Computed values

TiCoIrSn (I-4m2, no. 119) by SevenNet-0 (machine-learned potential) (remark: doubtful: it relaxed to a cell whose proportions differ from the given one's by over 8%) => single-crystal elastic constant C44 34.01 GPa, Poisson's ratio (Voigt–Reuss–Hill average) 0.450, longitudinal sound velocity v_l (polycrystalline) 4.227 km s⁻¹, shear sound speed (polycrystalline) 1.280 km s⁻¹, Debye temperature derived from elastic moduli 174.8 K
ordered Cd₀.₅Zn₀.₅GeSb₂ (I-4, no. 82) by DFT-LDA => single-crystal elastic constant C44 35.05 GPa, Poisson's ratio (Voigt–Reuss–Hill average) 0.281, longitudinal sound velocity v_l (polycrystalline) 3.899 km s⁻¹, shear sound speed (polycrystalline) 2.152 km s⁻¹, Debye temperature derived from elastic moduli 233.2 K
Ca₂SrTi₂O₇ (I4/mmm, no. 139) by MACE-MPA-0 (machine-learned potential) => single-crystal elastic constant C44 87.21 GPa, Poisson's ratio (Voigt–Reuss–Hill average) 0.256, longitudinal sound velocity v_l (polycrystalline) 8.135 km s⁻¹, shear sound speed (polycrystalline) 4.657 km s⁻¹, Debye temperature derived from elastic moduli 662.7 K
MgRh₃In₂ (P-3m1, no. 164) by MACE-MPA-0 (machine-learned potential) => single-crystal elastic constant C44 50.05 GPa, Poisson's ratio (Voigt–Reuss–Hill average) 0.309, longitudinal sound velocity v_l (polycrystalline) 4.723 km s⁻¹, shear sound speed (polycrystalline) 2.485 km s⁻¹, Debye temperature derived from elastic moduli 324.9 K
RbNaPtF₆ (P312, no. 149) by SevenNet-0 (machine-learned potential) => single-crystal elastic constant C44 9.02 GPa, Poisson's ratio (Voigt–Reuss–Hill average) 0.322, longitudinal sound velocity v_l (polycrystalline) 2.777 km s⁻¹, shear sound speed (polycrystalline) 1.424 km s⁻¹, Debye temperature derived from elastic moduli 177.2 K
KBe₄Sb₃ (P4/mmm, no. 123) by DFT (PBEsol) => single-crystal elastic constant C44 12.53 GPa, Poisson's ratio (Voigt–Reuss–Hill average) 0.371, longitudinal sound velocity v_l (polycrystalline) 3.363 km s⁻¹, shear sound speed (polycrystalline) 1.523 km s⁻¹, Debye temperature derived from elastic moduli 184.6 K
NaLi₄NBr₂ (R-3m, no. 166) by MACE-MPA-0 (machine-learned potential) => single-crystal elastic constant C44 24.25 GPa, Poisson's ratio (Voigt–Reuss–Hill average) 0.222, longitudinal sound velocity v_l (polycrystalline) 4.958 km s⁻¹, shear sound speed (polycrystalline) 2.963 km s⁻¹, Debye temperature derived from elastic moduli 382.2 K
Y₂CuIn (P4/mmm, no. 123) by PET-OMAD-S (machine-learned potential) => single-crystal elastic constant C44 42.10 GPa, Poisson's ratio (Voigt–Reuss–Hill average) 0.303, longitudinal sound velocity v_l (polycrystalline) 3.991 km s⁻¹, shear sound speed (polycrystalline) 2.123 km s⁻¹, Debye temperature derived from elastic moduli 248.9 K